Computed values

a (110) superlattice of rock-salt MgO and BeO (5 and 1 cation planes in turn, stress-free, space group Pm, pseudocubic axes a ≤ b, single domain at 0 K and fixed strain) was studied in r2SCAN+rVV10 with PBEsol's Born charges and ε∞ (remark: not checked against measurements; r2SCAN+rVV10 misses the rise in permittivity seen in real (Be,Mg)O films), where its average total (electronic + ionic) dielectric constant equals 9.26, its static dielectric constant perpendicular to the layers equals 8.68, its static dielectric constant along a equals 8.99, its static permittivity εb equals 8.99 and its static dielectric constant along c equals 9.82.

a SrTiO3-based perovskite alloy with 1 La on the Sr sublattice and 1 Al on the Ti sublattice per 4 formula units (lowest arrangement found, (111) film at 0% biaxial strain, space group P1, pseudocubic axes a ≤ b ≤ c, single domain at 0 K and fixed strain) was studied in PBEsol (remark: the same calculation in r2SCAN+rVV10 missed its lab check; functionals disagree on how polar it is; for one orientation of the dopants; the cell is polar, so this may be a frozen ferroelectric's response; omits the quantum motion that keeps real SrTiO3 non-polar), where its average total (electronic + ionic) dielectric constant equals 114, its static dielectric constant εs normal to the film plane equals 101, its static dielectric constant along a equals 107, its static permittivity εb equals 168 and its static dielectric constant along c equals 66.0.

polar orthorhombic (Pca21) ZrO2 with Mo on 6.25% of the cation sites and compensating vacancies on 3.12% of the cation sites (stress-free, one quasi-random Zr29Mo2O64 cell) was studied in r2SCAN+rVV10, where its direction-averaged clamped-strain static permittivity equals 27.2, its static dielectric constant for E ∥ a (long axis), clamped cell equals 23.4, its static relative permittivity εr along the b axis at constant strain equals 27.4 and its static dielectric constant along the polar c axis at fixed strain equals 30.8.

Within PBEsol, perovskite SrTiO3 with 1 Zn and 2 Ta both substituting for Ti per 4 formula units (most stable configuration found, fully relaxed, P1 symmetry, pseudocubic a ≤ b ≤ c, clamped single-domain values at 0 K) (remark: the same calculation in r2SCAN+rVV10 missed its lab check; a very soft mode makes the permittivity uncertain along one axis; functionals disagree over twofold along one direction; functionals disagree on whether it's polar; the cell is polar, so this may be a frozen ferroelectric's response; omits the quantum motion that keeps real SrTiO3 non-polar) is found to have an average total (electronic + ionic) dielectric constant of 262, a static dielectric constant along a of 340, a static permittivity εb of 168 and a static dielectric constant along c of 277.

polar orthorhombic (Pca21) Hf0.5Zr0.5O2 with Nb on 6.25% of the cation sites and N on 3.12% of the anion sites (stress-free, one quasi-random Hf15Zr15Nb2O62N2 cell) was studied in LDA, where its direction-averaged clamped-strain static permittivity equals 24.0, its static dielectric constant for E ∥ a (long axis), clamped cell equals 20.8, its static relative permittivity εr along the b axis at constant strain equals 26.3 and its static dielectric constant along the polar c axis at fixed strain equals 24.8.

Within PBEsol, monoclinic Hf0.5Zr0.5O2 (P21/c) alloyed with Ce at 12.5% of the metal sites (Hf14Zr14Ce4O64 SQS supercell, one configuration, matched to the polar phase's (111) plane at +2% biaxial strain, own lowest-energy orientation) (remark: not checked against measurements) is found to have a direction-averaged clamped-strain static permittivity of 23.0, an out-of-plane static permittivity at fixed strain, long axis about 55° and twofold axis about 55° from the film normal, with the normal inside the obtuse monoclinic angle of 23.7, an average high-frequency dielectric constant ε∞ of 5.63, a smallest eigenvalue of the static εr tensor at zero strain change of 20.0, an ε2^S (static, ε1^S ≤ ε2^S ≤ ε3^S, principal values) of 23.8 and a largest principal static dielectric constant at fixed strain of 25.2.

Within r2SCAN+rVV10 with PBEsol's Born charges and ε∞, Pb/F co-substituted rutile TiO2 (1 Ti-site Pb and 2 O-site F per 8 f.u.) (T = 0 K, single domain, strain fixed at the zero-stress geometry, most favorable configuration found, SG Imm2, ideal rutile cell axes, a ≤ b) (remark: this method missed its lab check; undoped rutile TiO2 comes out much too soft) is found to have an average total (electronic + ionic) dielectric constant of 34.2, a static dielectric constant along a of 34.4, a static permittivity εb of 34.4 and a static dielectric constant along c of 33.9.

Within r²SCAN, monoclinic (P21/c) ZrO2 with N on 3.12% of the anion sites and H on 3.12% of the anion sites (σ = 0, Zr32O60N2H2 supercell) is found to have a direction-averaged clamped-strain static permittivity of 19.9, a smallest eigenvalue of the static εr tensor at zero strain change of 16.9, an ε2^S (static, ε1^S ≤ ε2^S ≤ ε3^S, principal values) of 20.9 and a largest principal static dielectric constant at fixed strain of 21.8.

HfO2:La (Pca2₁, 6.25% cation-site substitution, 1.56% of O sites vacant for charge balance) ((001) epitaxial film, +2% biaxial strain, alloy modeled by one Hf30La2O63 SQS) was studied in PBEsol (remark: not checked against measurements), where its direction-averaged clamped-strain static permittivity equals 26.1, its low-frequency dielectric constant along the growth direction at constant strain equals 26.4, its average high-frequency dielectric constant ε∞ equals 5.09, its static dielectric constant for E ∥ a (long axis), clamped cell equals 22.5, its static relative permittivity εr along the b axis at constant strain equals 29.3 and its static dielectric constant along the polar c axis at fixed strain equals 26.4.

tetragonal (P42/nmc) HfO2 doped with 18.8 at.% Ti (cation basis) (cell and ions relaxed to zero stress, single Hf26Ti6O64 SQS cell) was studied in LDA (remark: the same calculation in r2SCAN+rVV10 missed its lab check; the tetragonal cell is distorted, and is tetragonal only on average; the cell is held, and may deform if free), where its direction-averaged clamped-strain static permittivity equals 42.2, its smallest eigenvalue of the static εr tensor at zero strain change equals 20.4, its ε2^S (static, ε1^S ≤ ε2^S ≤ ε3^S, principal values) equals 44.2 and its largest principal static dielectric constant at fixed strain equals 62.1.

monoclinic (P21/c) HfO2 with In on 6.25% of the cation sites and compensating vacancies on 1.56% of the O sites (clamped to the polar phase's (001) plane at 0% biaxial strain, in its own lowest orientation, one quasi-random Hf30In2O63 cell) was studied in r2SCAN+rVV10 (remark: not checked against measurements), where its direction-averaged clamped-strain static permittivity equals 17.0, its out-of-plane static dielectric constant (constant strain, long axis parallel to the film normal, twofold axis perpendicular to it) equals 14.5, its average high-frequency dielectric constant ε∞ equals 4.56, its smallest eigenvalue of the static εr tensor at zero strain change equals 14.1, its ε2^S (static, ε1^S ≤ ε2^S ≤ ε3^S, principal values) equals 18.3 and its largest principal static dielectric constant at fixed strain equals 18.6.

tetragonal (P42/nmc) ZrO2 with uncompensated vacancies on 1.56% of the O sites (clamped to the polar phase's (111) plane at 0% biaxial strain, in its own lowest orientation, Zr32O63 cell) was studied in r²SCAN (remark: the same calculation in r2SCAN+rVV10 missed its lab check), where its direction-averaged clamped-strain static permittivity equals 55.9, its static permittivity normal to the film at fixed strain, with its fourfold axis at about 55° to the film's normal equals 57.4, its smallest eigenvalue of the static εr tensor at zero strain change equals 18.1, its ε2^S (static, ε1^S ≤ ε2^S ≤ ε3^S, principal values) equals 71.5 and its largest principal static dielectric constant at fixed strain equals 78.1.

Within PBEsol, monoclinic HfO2 (P21/c) (in-plane lattice fixed to the polar phase's (101) plane at -3% biaxial strain, most stable orientation of this phase) (remark: not checked against measurements; the monoclinic phase is strongly distorted) is found to have a direction-averaged clamped-strain static permittivity of 24.3, a static permittivity normal to the film (at fixed strain, with its long axis at about 45° to the film's normal, its twofold axis in the film's plane and the normal within its acute angle) of 20.1, an average high-frequency dielectric constant ε∞ of 4.95, a smallest eigenvalue of the static εr tensor at zero strain change of 16.4, an ε2^S (static, ε1^S ≤ ε2^S ≤ ε3^S, principal values) of 21.0 and a largest principal static dielectric constant at fixed strain of 35.5.

tetragonal (P42/nmc) ZrO2 doped with 3.12 at.% Te (cation basis) (cell and ions relaxed to zero stress, single Zr31TeO64 SQS cell) was studied in r2SCAN+rVV10 (remark: this method missed its lab check), where its direction-averaged clamped-strain static permittivity equals 50.0, its smallest eigenvalue of the static εr tensor at zero strain change equals 19.1, its ε2^S (static, ε1^S ≤ ε2^S ≤ ε3^S, principal values) equals 63.8 and its largest principal static dielectric constant at fixed strain equals 66.9.

Within LDA, Hf0.5Zr0.5O2:Ba (Pca2₁, 3.12% cation-site substitution, 1.56% of O sites vacant for charge balance) ((001) epitaxial film, +3% biaxial strain, alloy modeled by one Zr16Hf15BaO63 SQS) (remark: not checked against measurements) is found to have a direction-averaged clamped-strain static permittivity of 27.1, a low-frequency dielectric constant along the growth direction at constant strain of 27.5, an average high-frequency dielectric constant ε∞ of 5.29, a static dielectric constant for E ∥ a (long axis), clamped cell of 22.9, a static relative permittivity εr along the b axis at constant strain of 31.0 and a static dielectric constant along the polar c axis at fixed strain of 27.5.

O-deficient, Sr-doped monoclinic Hf0.5Zr0.5O2 (P21/c), 3.12% of cation sites holding Sr and 1.56% of O sites empty for charge neutrality (Zr16Hf15SrO63 SQS supercell, one configuration, matched to the polar phase's (001) plane at -3% biaxial strain, own lowest-energy orientation) was studied in r2SCAN+rVV10 (remark: not checked against measurements), where its direction-averaged clamped-strain static permittivity equals 17.6, its out-of-plane static dielectric constant (constant strain, long axis parallel to the film normal, twofold axis perpendicular to it) equals 15.5, its average high-frequency dielectric constant ε∞ equals 4.74, its smallest eigenvalue of the static εr tensor at zero strain change equals 15.1, its ε2^S (static, ε1^S ≤ ε2^S ≤ ε3^S, principal values) equals 18.4 and its largest principal static dielectric constant at fixed strain equals 19.3.